Calculated properties

With PET-OMat-S (machine-learned potential), we obtain for VWN2 (space group Imm2, No. 44) a formation energy of -0.82 eV atom⁻¹.
With PET-OMat-S (machine-learned potential), we obtain for germanium telluride (space group P6_3mc, No. 186) (remark: doubtful: it includes the strain energy of another functional's geometry) a formation energy of 0.02 eV atom⁻¹. In the lab, GeTe (R3m) shows a formation enthalpy of -7.8 kcal/mol (298 K).
With DFT-r2SCAN, we obtain for SrAl2HfO6 (space group I-42m) a formation energy of -3.29 eV atom⁻¹.
Calculations on ordered Hg0.25Zn0.75S0.5Se0.5 (space group Pmm2, No. 25) with DFT (LDA) (remark: doubtful: it includes the strain energy of another functional's geometry) yield a formation energy of -0.62 eV atom⁻¹.